Calculated properties

## the gas-phase dissociative ionization e⁻ + SnH2(NMe2) → SnH2⁺ (as loosely held pieces) + NMe2 + 2 e⁻
r2SCAN-D4//ωB97X-D3(BJ) results
remark: not checked against measurements
0 K thermochemical limit for the reaction: 9.44 eV

## gas-phase dissociative ionization e⁻ + SnCl2(NMe2)2 → SnCl(NMe2)2⁺ + Cl + 2 e⁻
ωB97M-V//ωB97X-D3(BJ) results
remark: not checked against measurements; a ground state's spin is unsure
0 K thermochemical limit for the reaction: 10.67 eV

## formation of the CF3⁺ fragment ion via e⁻ + Si(CF3) → Si + CF3⁺ + 2e⁻ in the gas phase
r2SCAN-D4//ωB97X-D3(BJ) results
remark: not checked against measurements
0 K thermochemical limit for the reaction: 11.78 eV

## the gas-phase dissociative ionization e⁻ + Ru(CO) → Ru⁺ + CO + 2 e⁻
ωB97M-V//ωB97X-D3(BJ) results
remark: not checked against measurements; an atom's spin-orbit lowering may be too small
0 K thermochemical limit for the reaction: 8.79 eV

## the gas-phase dissociative ionization e⁻ + ZrCl3(OSiH3) → ZrCl3 + SiH3O⁺ (rearranged) + 2 e⁻
r2SCAN-D4//ωB97X-D3(BJ) results
remark: not checked against measurements
0 K thermochemical limit for the reaction: 11.93 eV

## gas-phase dissociative electron attachment e⁻ + AlEtCl → AlEt + Cl⁻
B2GP-PLYP-D3(BJ)//ωB97X-D3(BJ) results
remark: not checked against measurements
0 K thermochemical limit for the reaction: 0.16 eV

## the gas-phase dissociative ionization e⁻ + GaCl(NMe2) → GaCl⁺ + NMe2 + 2 e⁻
B2GP-PLYP-D3(BJ)//ωB97X-D3(BJ) results
remark: not checked against measurements
0 K thermochemical limit for the reaction: 10.76 eV

## gas-phase dissociative ionization e⁻ + TeMe(SiH3) → TeMe + SiH3⁺ + 2 e⁻
ωB97M-V//ωB97X-D3(BJ) results
remark: not checked against measurements
0 K thermochemical limit for the reaction: 10.56 eV

## gas-phase dissociative ionization e⁻ + Ta(NEt)H3 → TaH3⁺ + NEt + 2 e⁻
ωB97M-V//ωB97X-D3(BJ) results
remark: not checked against measurements
0 K thermochemical limit for the reaction: 14.18 eV

## PCl4 + Cl⁻ channel of DEA to gaseous PCl5
CCSD(T)//ωB97X-D3(BJ) results
remark: not checked against measurements
0 K thermochemical limit for the reaction: -1.14 eV

## the gas-phase dissociative electron attachment e⁻ + HSO2 → S(O)H⁻ + O
B2GP-PLYP-D3(BJ)//ωB97X-D3(BJ) results
remark: not checked against measurements
0 K thermochemical limit for the reaction: 2.54 eV

## gas-phase dissociative ionization e⁻ + ZnMe(OEt) → ZnMe + OEt⁺ (rearranged) + 2 e⁻
ωB97M-V//ωB97X-D3(BJ) results
remark: not checked against measurements
0 K thermochemical limit for the reaction: 9.95 eV